We ran DFT-r2SCAN on monoclinic AgZn<sub>3</sub>Ga<sub>12</sub> [#12] and found that its resistivity–mean free path product along the worst axis is 10.6 ×10⁻¹⁶ Ω m².

We ran DFT-r2SCAN on hexagonal Sc<sub>3</sub>Ru<sub>3</sub>SiAs<sub>2</sub> [#189] and found that its EFG tensor eigenvalue V<sub>zz</sub> for Sc is -1.81 ×10²¹ V/m², its (V<sub>xx</sub> − V<sub>yy</sub>)/V<sub>zz</sub> at the Sc site is 0.45, its magnitude of e²qQ/h at the Sc site is 9.63 MHz, its highest ν<sub>NQR</sub>(Sc) is 2.02 MHz, its EFG tensor eigenvalue V<sub>zz</sub> for Ru is 1.97 ×10²¹ V/m² and its (V<sub>xx</sub> − V<sub>yy</sub>)/V<sub>zz</sub> at the Ru site is 0.31.

When monoclinic Rb<sub>3</sub>NaV<sub>2</sub>Cl<sub>9</sub> [#12] is calculated with DFT-HSE06, the largest absolute integrated magnetization in any V atomic sphere is 2.10 μB.

When orthorhombic LiCaN [#62] is calculated with DFT-r2SCAN, the incompressibility is 75 GPa.

We ran DFT-r2SCAN on rhombohedral Ti<sub>3</sub>Ru<sub>4</sub>In [#166] and found that its real part of the relative permittivity at 633 nm is 24 and its imaginary permittivity ε″ at 633 nm is 35.

We ran DFT-r2SCAN on monoclinic Cu<sub>2</sub>CdSiTeSe<sub>3</sub> [#8] and found that its elastic stiffness C11 is 107 GPa, its elastic stiffness C12 is 34.2 GPa, its elastic stiffness C13 is 51.1 GPa, its elastic stiffness C22 is 104 GPa, its elastic stiffness C23 is 53.0 GPa and its elastic stiffness C33 is 78.8 GPa.

When cubic Rb<sub>2</sub>AgScI<sub>6</sub> [#225] is calculated with r2SCAN+rVV10, the E above hull is 41 meV per atom, the cohesive energy of the solid is 3.06 eV/atom, the mass density is 4.53 g cm⁻³ and the formation enthalpy with spin-orbit coupling is -1.271 eV/atom.

When monoclinic Pt<sub>2</sub>Ag<sub>3</sub> [#6] is calculated with DFT-r2SCAN, the Pt 5d electron count per atom (filled states) is 9.1, the barycentre of the filled part of the Pt 5d band referenced to the Fermi energy is -2.67 eV, the Ag 4d electron count per atom (filled states) is 9.8 and the barycentre of the filled part of the Ag 4d band referenced to the Fermi energy is -4.53 eV.

When monoclinic AgZr(BO<sub>3</sub>)<sub>2</sub> [#15] is calculated with DFT-r2SCAN, the atomic volume is 11.1 A^3/atom.

We ran r2SCAN+rVV10 on rhombohedral Tl<sub>2</sub>GeTeO<sub>6</sub> [#146] and found that its electron eff. mass (ab plane) is 0.75 m0 and its electron effective mass m<sub>e</sub>* along the c direction is 2.8 m0.

We ran DFT-r2SCAN on orthorhombic LaY<sub>3</sub>Al<sub>2</sub> [#26] and found that its closest Y–Al contact distance is 3.06 Å and its closest La–Al contact distance is 3.24 Å.

We ran DFT-r2SCAN on orthorhombic Sr<sub>2</sub>Ru<sub>2</sub>Rh<sub>3</sub>B<sub>4</sub> [#69] and found that its EFG tensor eigenvalue V<sub>zz</sub> for Sr is -10.1 ×10²¹ V/m², its (V<sub>xx</sub> − V<sub>yy</sub>)/V<sub>zz</sub> at the Sr site is 0.83, its magnitude of e²qQ/h at the Sr site is 74.1 MHz, its highest ν<sub>NQR</sub>(Sr) is 11.6 MHz, its EFG tensor eigenvalue V<sub>zz</sub> for Ru is 13.6 ×10²¹ V/m² and its (V<sub>xx</sub> − V<sub>yy</sub>)/V<sub>zz</sub> at the Ru site is 0.35.

We ran DFT-r2SCAN on trigonal KPdAlF<sub>6</sub> [#149] and found that its E above hull is 29 meV per atom, its cohesive energy of the solid is 4.41 eV/atom and its mass density is 3.42 g cm⁻³.

We ran DFT-r2SCAN on hexagonal LaY<sub>5</sub>In<sub>3</sub> [#193] and found that its modulus of rigidity is 30.4 GPa, its Young's modulus is 76.6 GPa, its transverse contraction ratio is 0.26, its mass density is 5.90 g cm⁻³, its bulk modulus is 52.9 GPa and its universal elastic anisotropy index is 0.39.

When YIr3Si7 [R-3c] is calculated with DFT-r2SCAN, the interband absorption onset energy is 0.74 eV, the solar absorptance of an opaque sample is 53 %, the light transmittance τ<sub>v</sub> of a 10 nm layer is 25 %, the spectral width of the hyperbolic regime is 0.00 eV and the interband ε<sub>2</sub> averaged over 800–2500 nm is 5.5.

We ran r2SCAN shifted to the HSE06 gap on 2-MnP4 [P-1] and found that its calculated excess of the optical onset over the energy gap is 0.39 eV, its direct absorption onset at α = 10 μm⁻¹ is 2.64 eV, its optical absorption coefficient for vertical transitions at a wavelength of 589 nm is 4.5 per μm and its photovoltaic efficiency limit of a 0.5 μm film from direct optical transitions is 18.8 %.

We ran DFT-r2SCAN on Ca5Ga2Al3Sn [P-6m2] and found that its Sn 5s electron count per atom (filled states) is 1.7, its barycentre of the filled part of the Sn 5s band referenced to the Fermi energy is -6.96 eV, its Sn 5p electron count per atom (filled states) is 4.2 and its barycentre of the filled part of the Sn 5p band referenced to the Fermi energy is -1.48 eV.

We ran DFT-r2SCAN on orthorhombic La<sub>4</sub>GeSi [#59] and found that its calculated E<sub>gap</sub> is 0.00 eV.

When orthorhombic RaLaEuZnO<sub>5</sub> [#69] is calculated with DFT-r2SCAN, the electron DOS mass m<sub>de</sub> is 7.4 m0, the effective density of states in the conduction band at 300 K is 5e+20 cm^-3, the energy separation to the next conduction band of the same spin is 0.01 eV, the spin splitting between the conduction band edges is 3.58 eV, the hole mass is 1.4 m0 and the m<sub>dh</sub>* is 1.0 m0.

We ran DFT-r2SCAN on monoclinic YGaGe [#9] and found that its real part of the relative permittivity at 633 nm is 1.8 and its imaginary permittivity ε″ at 633 nm is 20.

We ran DFT-r2SCAN on CoRu3 [P63/mmc] and found that its atomic volume is 12.8 A^3/atom.

We ran DFT-r2SCAN on monoclinic TiNb<sub>2</sub>C<sub>2</sub> [#15] and found that its interband ε<sub>2</sub> averaged over 800–2500 nm is 30.

When LiCaBO3 [Pbca] is calculated with DFT-r2SCAN, the valence-band separation E<sub>v1</sub> − E<sub>v2</sub> is 0.03 eV.

We ran DFT-r2SCAN on tetragonal Ti<sub>4</sub>NiAu [#123] and found that its EFG tensor eigenvalue V<sub>zz</sub> for Ni is -1.59 ×10²¹ V/m², its (V<sub>xx</sub> − V<sub>yy</sub>)/V<sub>zz</sub> at the Ni site is 0.00, its magnitude of e²qQ/h at the Ni site is 6.23 MHz and its highest ν<sub>NQR</sub>(Ni) is 3.11 MHz.